First-principles data

Formula	System	Theory	Remark	Rh 3d5/2 binding energy (referenced to the Fermi level, calibrated to one measured line) [eV]	Rh 3d5/2 chemical shift referenced to the substrate's own Rh 3d5/2 line [eV]
bare Rh(111)	surface Rh atom (bonded to H and 9 Rh, and to N of the adsorbate; 0.1 Å above the adsorbate-free surface's top heavy atom) beside the adsorbed product of the step NH2* → NH* + H* (earlier: NH2 is adsorbed alone), coverage 1.01 per nm²	PBEsol ΔSCF on r²SCAN+rVV10 geometries	the product may have lower forms	307.15	-0.07